[r2SCAN+D3(BJ)] C8H8I4 [P21/c], uniaxially strained by +3% along [010], zero transverse strain: mean distance to the nearest neighbour = 1.345 Å, shortest distance from I to its first shell of neighbours = 2.108 Å, longest distance from I to its first shell of neighbours = 2.114 Å
[r2SCAN] Ti2Cu3 [P4/nmm], +3.6% biaxial strain in the (001) plane, other dimensions held: mean distance to the nearest neighbour = 2.640 Å, shortest distance from Cu to its first shell of neighbours = 2.607 Å, longest distance from Cu to its first shell of neighbours = 3.230 Å
[r2SCAN] Sn3S4Se2, two-dimensional crystal, in-plane ε_xx = ε_yy = +0.75%: mean distance to the nearest neighbour = 2.606 Å, height between the outermost atoms = 3.221 Å, shortest distance from Sn to its first shell of neighbours = 2.567 Å, longest distance from Sn to its first shell of neighbours = 2.711 Å
[HSE06] Al5NPAs3 [Imm2], with the lattice vectors of Ga5NPAs3: mean distance to the nearest neighbour = 2.307 Å, mean distance from the Al site to its first shell of neighbours = 2.328 Å
[r2SCAN] YAlCO [R-3m], uniaxially strained by -2.4% along [11-20], zero transverse strain: mean distance to the nearest neighbour = 2.020 Å, shortest distance from O to its first shell of neighbours = 1.810 Å, longest distance from O to its first shell of neighbours = 1.810 Å
[r2SCAN] MgPb3Se2Te2 [Cmm2], on the lattice of MgHg3Se2Te2: mean distance to the nearest neighbour = 2.668 Å, mean distance from the Pb site to its 4 nearest neighbours = 2.893 Å
[PBEsol] ReRu2Sb [Fm-3m], with the lattice vectors of MnRu2Sb: mean distance to the nearest neighbour = 2.668 Å, mean distance from the Re site to its 8 nearest neighbours = 2.668 Å
[r2SCAN] PtP [R-3m], -4.5% biaxial strain in the (0001) plane, other dimensions held: mean distance to the nearest neighbour = 2.303 Å, shortest distance from P to its first shell of neighbours = 2.303 Å, longest distance from P to its first shell of neighbours = 2.496 Å
[HSE06] MgHfN2 [P3m1], -1.5% biaxial strain in the (11-20) plane, other dimensions held: mean distance to the nearest neighbour = 2.044 Å, shortest distance from Mg to its first shell of neighbours = 1.980 Å, longest distance from Mg to its first shell of neighbours = 2.133 Å
[HSE06] Sr3Ga2As4 [C2/c], +1.6% biaxial strain in the (100) plane, other dimensions held: mean distance to the nearest neighbour = 2.707 Å, shortest distance from Ga to its first shell of neighbours = 2.493 Å, longest distance from Ga to its first shell of neighbours = 2.567 Å
[HSE06] PbZn3SSe3 [Pmm2], +1.5% uniaxial strain along [010], other dimensions held: mean distance to the nearest neighbour = 2.515 Å, shortest distance from Zn to its first shell of neighbours = 2.412 Å, longest distance from Zn to its first shell of neighbours = 2.727 Å
[r2SCAN] NiSi2 [C2/m], with the lattice vectors of PtSi2: mean distance to the nearest neighbour = 2.444 Å, mean distance from the Ni site to its 9 nearest neighbours = 2.563 Å
[r2SCAN] PbMg2Se2Te [P3m1] (remark: doubtful): mean distance to the nearest neighbour = 2.853 Å, lattice constant c = 10.34 Å
[r2SCAN] Nb7Cu [I4/mmm], [001]–[100] shear strain: +3.6%: mean distance to the nearest neighbour = 2.763 Å, shortest distance from Cu to its first shell of neighbours = 2.780 Å, longest distance from Cu to its first shell of neighbours = 2.849 Å
[r2SCAN+D3(BJ)] Pt5SSe8Te [P3m1], +2% biaxial (0001) strain at constant perpendicular cell length: mean distance to the nearest neighbour = 2.538 Å, shortest distance from Te to its first shell of neighbours = 2.631 Å, longest distance from Te to its first shell of neighbours = 2.631 Å
[HSE06] NiSeO3 [Pnma], -4.5% biaxial strain in the (001) plane, other dimensions held (remark: not the ground state): mean distance to the nearest neighbour = 1.770 Å, shortest distance from O to its first shell of neighbours = 1.703 Å, longest distance from O to its first shell of neighbours = 1.716 Å
[PBEsol] SrCu4Sb4 [I4/m], with the lattice vectors of SrAu4Sb4: mean distance to the nearest neighbour = 2.649 Å, mean distance from the Cu site to its 4 nearest neighbours = 2.686 Å
[r2SCAN+rVV10] NiPtO4 [P-3m1], uniaxially strained by -3% along [0001], zero transverse strain: mean distance to the nearest neighbour = 1.956 Å, shortest distance from Pt to its first shell of neighbours = 1.998 Å, longest distance from Pt to its first shell of neighbours = 1.999 Å
[r2SCAN] SiPd2 [I4/mmm], +3.38% shear strain between [100] and [001]: mean distance to the nearest neighbour = 2.478 Å, shortest distance from Pd to its first shell of neighbours = 2.478 Å
[PBEsol] Cs2NaLi2Br5 [P1], uniaxially strained by +3% along [100], zero transverse strain: mean distance to the nearest neighbour = 2.807 Å, shortest distance from Cs to its first shell of neighbours = 3.481 Å, longest distance from Cs to its first shell of neighbours = 3.812 Å
[PBEsol] SmIn2O4Cl [P4/mmm], with the lattice vectors of SmBi2O4Cl: mean distance to the nearest neighbour = 2.324 Å, mean distance from the In site to its 4 nearest neighbours = 2.115 Å
[r2SCAN] In3ScO6 [R-3], +1.8% shear strain between [11-20] and [0001]: mean distance to the nearest neighbour = 2.111 Å, shortest distance from In to its first shell of neighbours = 2.124 Å, longest distance from In to its first shell of neighbours = 2.280 Å
[r2SCAN] LuYTl6 [P4/mmm], +1.5% shear strain between [100] and [001]: mean distance to the nearest neighbour = 3.298 Å, shortest distance from Lu to its first shell of neighbours = 3.288 Å, longest distance from Lu to its first shell of neighbours = 3.339 Å
[PBEsol] CuPTe3 [Cmc21], with the lattice vectors of CuAsTe3: mean distance to the nearest neighbour = 2.652 Å, mean distance from the P site to its 6 nearest neighbours = 2.884 Å
[HSE06] wurtzite ZnS [P63mc], +2.4% shear strain between [1-100] and [11-20]: mean distance to the nearest neighbour = 2.344 Å, shortest distance from Zn to its first shell of neighbours = 2.344 Å, longest distance from Zn to its first shell of neighbours = 2.354 Å
[r2SCAN] Au4CdHgBr8 [Amm2] (remark: doubtful: two programs disagree under PBEsol): mean distance to the nearest neighbour = 2.487 Å, lattice constant a = 9.132 Å, lattice constant b = 8.721 Å, lattice constant c = 11.13 Å, mean distance from the Au site to its 4 nearest neighbours = 2.693 Å
[r2SCAN] Hf2Ir2CoNiAl2 [P-4m2], uniaxially strained by +2% along [100], zero transverse strain: mean distance to the nearest neighbour = 2.673 Å, shortest distance from Ni to its first shell of neighbours = 2.672 Å, longest distance from Ni to its first shell of neighbours = 2.737 Å
[r2SCAN] PdNiCuSn [Pmmm], [001]–[010] shear strain: +1.2%: mean distance to the nearest neighbour = 2.666 Å, shortest distance from Cu to its first shell of neighbours = 2.666 Å, longest distance from Cu to its first shell of neighbours = 2.763 Å
[r2SCAN] eta-UO3 (remark: doubtful: two programs disagree under PBEsol): mean distance to the nearest neighbour = 1.934 Å, shortest distance from U to its first shell of neighbours = 1.839 Å, longest distance from U to its first shell of neighbours = 1.864 Å
[r2SCAN] Mg6Si2NF [Fm-3m], +1.6% biaxial (111) strain at constant perpendicular cell length: mean distance to the nearest neighbour = 2.280 Å, shortest distance from Si to its first shell of neighbours = 3.027 Å, longest distance from Si to its first shell of neighbours = 3.062 Å
[r2SCAN+rVV10] 2H-MoTe2 [P63/mmc], [11-20]–[0001] shear strain: +4.5%: mean distance to the nearest neighbour = 2.717 Å, shortest distance from Mo to its first shell of neighbours = 2.717 Å, longest distance from Mo to its first shell of neighbours = 2.724 Å
[r2SCAN] Ti3AlN [Pm-3m], uniaxially strained by +3.6% along [001], zero transverse strain: mean distance to the nearest neighbour = 2.244 Å, shortest distance from N to its first shell of neighbours = 2.058 Å, longest distance from N to its first shell of neighbours = 2.132 Å